{"compound": "Mn(BH4)2", "space_group": "I41/acd", "method": "DFT-HSE06", "calculated bandgap [eV]": 5.35}
{"compound": "La5Si3N9", "space_group": "Cmce", "method": "DFT-r2SCAN", "bulk modulus divided by modulus of rigidity": 1.81, "longitudinal wave velocity [km/s]": 6.38, "shear sound velocity [km/s]": 3.60, "average elastic wave velocity v_m [km/s]": 4.00, "Debye temperature T_D [K]": 490, "amorphous limit of the lattice thermal conductivity [W/m-K]": 1.3}
{"compound": "BaVF5", "space_group": "P212121", "method": "r2SCAN+U shifted to the HSE06 gap", "refractive index n along [100] at λ = 589 nm": 1.54, "refractive index along the b axis at 589 nm": 1.58, "refractive index for 589 nm light polarised parallel to the c-axis": 1.57}
{"compound": "Ba3Mg2", "space_group": "P-3m1", "method": "DFT-r2SCAN", "intraband plasma frequency [eV]": 2.48, "root-mean-square Fermi velocity [×10⁵ m/s]": 3.42, "λ × ρ_0 [×10⁻¹⁶ Ω m²]": 29.1, "minimum plasma frequency [eV]": 2.47, "ħω_p (max) [eV]": 2.51, "figure of merit ρλ along the optimal transport axis [×10⁻¹⁶ Ω m²]": 28.4}
{"compound": "Ba2BiScS5", "space_group": "Cmc21", "method": "r2SCAN+rVV10", "VB1–VB2 splitting [eV]": 0.73}
{"compound": "RbCoNp2S4", "space_group": "Cmcm", "method": "DFT-r2SCAN", "intraband plasma frequency [eV]": 1.15, "root-mean-square Fermi velocity [×10⁵ m/s]": 2.48, "λ × ρ_0 [×10⁻¹⁶ Ω m²]": 101, "minimum plasma frequency [eV]": 0.36, "ħω_p (max) [eV]": 1.83, "figure of merit ρλ along the optimal transport axis [×10⁻¹⁶ Ω m²]": 40.4}
{"compound": "BaPbSi2O6", "space_group": "Cmcm", "method": "r2SCAN shifted to the HSE06 gap+SOC", "long-wavelength index of refraction": 1.78, "electronic part of the relative permittivity (ε_el)": 3.16, "589 nm refractive index": 1.81, "Δn(λ → ∞)": 0.039, "birefringence at a wavelength of 589 nm": 0.042, "ν_d": 38}
{"compound": "CoPd4Au", "space_group": "Pmmm", "method": "DFT-r2SCAN", "mean Bader atomic volume of cobalt [Å³]": 11.3, "mean Bader atomic volume of palladium [Å³]": 15.3, "mean Bader atomic volume of gold [Å³]": 17.0}
{"compound": "Ba6AsSe3S2", "space_group": "C2/m", "method": "r2SCAN+rVV10", "effective mass of electrons [mₑ]": 25.00}
{"compound": "Ti3PdZn4", "space_group": "P4/mmm", "method": "DFT-r2SCAN", "calculated bandgap [eV]": 0.00}
{"compound": "YPSe3S", "space_group": "P-1", "method": "r2SCAN+rVV10", "elastic tensor component C24 [GPa]": -0.8, "elastic tensor component C25 [GPa]": 1.5, "elastic tensor component C26 [GPa]": -4.8, "elastic tensor component C34 [GPa]": 0.9, "elastic tensor component C35 [GPa]": -1.0, "elastic tensor component C36 [GPa]": 0.2}
{"compound": "MgCr3O9", "space_group": "Cc", "method": "r2SCAN+U", "mean net atomic charge of Mg from Bader analysis [e]": 1.78, "mean net atomic charge of Cr from Bader analysis [e]": 2.17, "mean net atomic charge of O from Bader analysis [e]": -0.92}
{"compound": "BaLaAlO4", "space_group": "P212121", "method": "DFT-HSE06", "calculated direct gap E_g^dir [eV]": 6.07, "calculated band gap including spin-orbit coupling [eV]": 6.06}
{"compound": "K2TeSe4", "space_group": "C2/m", "method": "r2SCAN+rVV10", "calculated bandgap [eV]": 0.96}
{"compound": "ZnV2Te4", "space_group": "I41/amd", "method": "r2SCAN+rVV10", "calculated band gap including spin-orbit coupling [eV]": 0.00}
{"compound": "Y4Zr3O12", "space_group": "P-1", "method": "DFT-r2SCAN", "bulk modulus divided by modulus of rigidity": 2.08, "longitudinal wave velocity [km/s]": 7.16, "shear sound velocity [km/s]": 3.88, "average elastic wave velocity v_m [km/s]": 4.33, "Debye temperature T_D [K]": 544, "amorphous limit of the lattice thermal conductivity [W/m-K]": 1.5}